DFT results

Task: estimate the GGA-PBEsol result for Li3EuBi2S6 in No. 12.
Answer: ΔEf -1.07 eV/atom

Task: estimate the TASK result for Rb2TaNbO6 in No. 160 (remark: doubtful).
Answer: directionally averaged hole effective mass (harmonic mean) 1.539 mₑ

Task: estimate the DFT-LDA result for MgCd2Hg2S5 in Imm2 (remark: doubtful: it includes the strain energy of another functional's geometry).
Answer: ΔEf -0.66 eV/atom

Task: estimate the DFT-LDA result for Mg3HgSe2Te2 in No. 160.
Answer: average electron effective mass 0.07 mₑ

Task: estimate the GGA-PBEsol result for AgAlS2 (silver aluminum disulfide) in No. 156 (+1.5% (11-20) biaxial strain).
Answer: lowest Γ-point phonon frequency excluding acoustic modes (imaginary reported as negative) 34.55 cm⁻¹, orientationally averaged electronic relative permittivity εr,∞ 8.046 and isotropically averaged refractive index n(λ → ∞) 2.837
When unstrained AgAlS2 (chalcopyrite, I-42d) is measured, the refractive index is 2.3.

Task: estimate the r2SCAN meta-GGA result for SnHf2SiO8 in No. 71.
Answer: ΔEf -2.96 eV/atom

Q: What does DFT-LDA give for Ga3AlP2Sb2 in No. 25 (remark: doubtful: it includes the strain energy of another functional's geometry)?
A: The ΔEf is -0.23 eV/atom.

Q: What does MACE-MPA-0 (machine-learned potential) give for Sc2RhNi in No. 123?
A: The lowest Γ-point phonon frequency excluding acoustic modes (imaginary reported as negative) is 118.1 cm⁻¹.

Q: What does HSE06 hybrid DFT give for Ba2Au3Si in No. 25?
A: The ΔEf is -0.63 eV/atom.

Task: estimate the SOGGA result for CoPt2Cu3 in No. 63.
Answer: V/N 12.5 Å^3/atom

Task: estimate the GGA-PBEsol result for K2GaAlO4 in I-4 (remark: without LO-TO splitting).
Answer: ω_max(Γ) 792 cm⁻¹

Q: What does r2SCAN meta-GGA give for HfSn3Zr4P2 in Fmmm?
A: The V/N is 24.4 Å^3/atom.